Calculated properties

At the r2SCAN on HSE06 geometries level, Ge-site Cd (Cd$_{Ge}$) in rutile GeO$_{2}$ in No. 136 (charge 0, spin 1, about D2h symmetry, nucleus: Cd with 6 O at 2.04 to 2.06 Å, part of the defect and with the most spin) (remark: the isotropic part lacks core polarization) shows a ¹¹¹Cd isotropic hyperfine coupling constant of 289 MHz and an anisotropic ¹¹¹Cd hyperfine coupling constant b (A∥ = a + 2b) of 10.1 MHz.